Simulation summary

Within LDA, a substitutional cobalt impurity at the tungsten site (Co_W) in 2H-tungsten(IV) selenide in P63/mmc, hexagonal (site fraction 1/8) (remark: doubtful: the moment doesn't fit the electron count, so bands are partly filled on this k-mesh) is found to have a cell spin magnetic moment of 1.75 μB and a largest atomic spin magnetic moment of 1.165 μB. HfSb3 in Cmcm was studied in LDA, where its formation energy equals -0.3 eV per atom. A substitutional zinc impurity at the platinum site (Zn_Pt) in cubic RhPtSi in F-43m, cubic (site fraction 1/8) was studied in r2SCAN, where its a-axis length equals 5.620 Å, its avg. dopant–NN distance (4 neighbors) equals 2.502 Å and its ΔV_atom/V_atom equals -0.034 %. Within PET-OMat-S (machine-learned potential), Ti4NiZn in P4/mmm is found to have a lowest zone-centre optic mode frequency (negative when imaginary) of 118.7 1/cm. Within LDA, the tetragonal Mn3Co5Ni2 (1 1 0) surface in P4/mmm, tetragonal (slab thickness = 5.2 Å) (remark: not the ground state) is found to have a magnetic moment per atom of 2.0 Bohr magnetons per atom. A substitutional chlorine impurity at the sulfur site (Cl_S) (site 1 of 4) in monoclinic YInGeS4 in P21, monoclinic (site fraction 1/16) was studied in BLYP, where its cell spin magnetic moment equals 1 μB and its largest atomic spin magnetic moment equals 0.308 μB. The (010) surface of BaAg5Ga2 in Immm (3.8 Å film) was studied in PET-OMAD-S (machine-learned potential), where its E_surf equals 0.9 J m⁻². the rhombohedral ordered In0.5Al0.5P0.5Sb0.5 (11-20) surface in R3m, rhombohedral (slab thickness = 6.3 Å) was studied in r2SCAN, where its E_vac − E_VBM equals 5.2 eV. Within r2SCAN, Cd2Hg2S3Se in Pm is found to have an a-axis length of 5.965 Å, a unit-cell edge length b of 4.219 Å and a unit-cell parameter c of 8.431 Å. A sheet of SnSSe in C2/c (1 layer) was studied in LDA, where its computed direct gap Eg,dir equals 1.193 eV. Within BEEF-vdW, the monoclinic La2Fe2Al2C (0 1 0) surface in C2/m, monoclinic (slab thickness = 10.5 Å) (remark: doubtful: it includes the strain energy of another functional's geometry) is found to have an E_surf of 1.6 J m⁻². A neutral Mo vacancy in MoIr2Al8 in Immm (44-atom cell) was studied in mTASK, where its near-Fermi-level density of states (DOS, window half-width ≈ 0.4 eV) equals 0.184 states/eV per atom. the hexagonal Ti6ZnAs2 (10-10) surface in P-62m, hexagonal (slab thickness = 17.8 Å) was studied in r2SCAN, where its E_surf equals 2.0 J m⁻². Within MVS, the cubic HfAuCuZn (1 1 0) surface in F-43m, cubic (slab thickness = 4.5 Å) is found to have an E_vac − EF of 4.3 eV. A substitutional molybdenum impurity at the silicon site (Mo_Si) (site 3 of 3) in 6H-carborundum in P63mc, hexagonal (site fraction 1/24) was studied in r2SCAN, where its substitution energy E_sub equals 4.0 eV. the rhombohedral ordered Zr0.5Ti0.5As (11-20) surface in R3m, rhombohedral (slab thickness = 3.7 Å) was studied in PBEsol, where its computed bandgap equals 0.0 eV. Within PBEsol, Hg substituting for Ag in Cr2AgS4 in I41/amd (1 in 4) is found to have a substitution energy E_sub of -0.1 eV. Bi substituting for As (next to 6 Zr) in HfZr3Sb2As2 in P3m1 (1 in 8) was studied in PBEsol, where its near-Fermi-level density of states (DOS, window half-width ≈ 0.4 eV) equals 0.334 states/eV per atom. Within HSE03, a nanosheet of rhombohedral SbAt3 in R-3, rhombohedral (thickness of 3 layers) is found to have an E_vac − E_VBM of 6.0 eV. monoclinic Eu2ZnIn3 in Cm, monoclinic was studied in HSE06, where its near-Fermi-level density of states (DOS, window half-width ≈ 0.4 eV) equals 0.332 states/eV per atom, its spin polarisation in the vicinity of the Fermi level equals 0.05 %, its largest atomic spin magnetic moment equals 7.002 μB and its mixing energy relative to EuIn2 and EuZn2 in the Imma structure equals -25.89 meV per atom. orthorhombic CsBeF3 in P212121, orthorhombic was studied in PET-MAD-S 1.6 (machine-learned potential) (remark: doubtful), where its G_VRH equals 8.70 GPa, its polycrystalline Young's modulus (Hill) equals 22.92 GPa, its Poisson's ratio (Voigt–Reuss–Hill average) equals 0.316, its longitudinal sound speed in the polycrystalline material equals 2.977 km s⁻¹, its aggregate shear-wave velocity VS equals 1.543 km s⁻¹ and its Debye temperature ΘD from the average sound velocity equals 195.9 K. Within MACE-MPA-0 (machine-learned potential), tetragonal Sr2AgAu5Ga8 in I4mm, tetragonal is found to have an aggregate shear-wave velocity VS of 1.312 km s⁻¹ and a Debye temperature ΘD from the average sound velocity of 158.7 K. Within HSE06, trigonal La2S2Po in P-3m1, trigonal is found to have a computed maximum gap around the Fermi energy of 2.366 eV and a computed energy gap between occupied and unoccupied states of 2.366 eV. Within r2SCAN, Li2BaSiSTe3 in Cm is found to have an electron band mass of 0.38 mₑ. Within r2SCAN, the L12 TiPd3 (3 1 1) surface in Pm-3m, cubic (slab thickness = 4.7 Å) is found to have an E_surf of 1.9 J m⁻². trigonal Co7Ni2Cu in P3m1, trigonal was studied in r2SCAN+rVV10, where its near-Fermi-level density of states (DOS, window half-width ≈ 0.4 eV) equals 0.723 states/eV per atom, its spin polarisation in the vicinity of the Fermi level equals -63.12 % and its largest atomic spin magnetic moment equals 1.910 μB. Hf2Nb2CN3 in P4/mmm was studied in v2-sregTM, where its near-Fermi-level density of states (DOS, window half-width ≈ 0.4 eV) equals 0.413 states/eV per atom. Within r2SCAN+D3(BJ)-ATM, the cubic LiScIrSb (1 1 0) surface in F-43m, cubic (slab thickness = 6.8 Å) is found to have an E_surf of 1.4 J m⁻². Within HSE06, rhombohedral ordered Cd0.6Zn0.4S0.4Se0.6 in R3m, rhombohedral is found to have a computed maximum gap around the Fermi energy of 1.624 eV and a computed energy gap between occupied and unoccupied states of 1.624 eV. La substituting for Ca (next to 4 Au and 3 Pt) in Ca2PtAu in Amm2 (1 in 12) was studied in HSE06, where its substitution energy E_sub equals -0.5 eV. Within HSE06, a nanosheet of monoclinic IrCo3Te8 in C2/m, monoclinic (thickness of 2 layers) is found to have a near-Fermi-level density of states (DOS, window half-width ≈ 0.2 eV) of 0.308 states/eV per atom. The (001) surface of CuZn2P2O8 in P-1 (18.4 Å film) was studied in PBEsol, where its electron affinity χ equals 6.4 eV.